Computed values

PBEsol gives a neutral Ti antisite on the Al site in AlN$_{2}$Ti in No. 122 (32-atom cell, from the pure elements) a ΔE$_{f}$ of -0.90 eV. r2SCAN gives BaTiAs2O8 in P-3 a lattice parameter a of 5.108 Å, a lattice constant c of 7.653 Å, a crystallographic density D$_{x}$ of 4.446 g/cm3 and an average nearest-neighbor distance of 1.818 Å. HISS+SOC predicts that the (010) face of Cd$_{2}$MgSTe$_{2}$ in No. 8 (8.8 Å film) has a valence band maximum below the vacuum level of 6.37 eV. HSE06 gives Pd-site Au (next to 4 Pd and 8 Pt) in IrPd$_{3}$Pt$_{4}$ in No. 12 (1 in 12) (remark: doubtful: it includes the strain energy of another functional's geometry) a ΔE$_{sub}$ of 0.16 eV. r2SCAN predicts that a neutral P monovacancy (site 3 of 4) in As$_{2}$Nb$_{5}$P$_{4}$Ta in No. 1 (48-atom cell) has a calculated HOMO-LUMO gap of 0.000 eV. r2SCAN gives Ga-site Li (site 2 of 3) in Ga$_{4}$La$_{2}$SnZn$_{3}$ in No. 21 (1 in 12) a density of states N(E) averaged over approximately E$_{F}$ ± 0.4 eV of 0.297 states/eV per atom. PBEsol+D3 gives CdMgSe$_{2}$TeZn in No. 36 a direction-averaged hole mass m$_{h}$ (harmonic mean) of 0.279 mₑ. SevenNet-0 (machine-learned potential) gives CoFeTa$_{4}$ in No. 97 a B$_{0}$ of 228 GPa.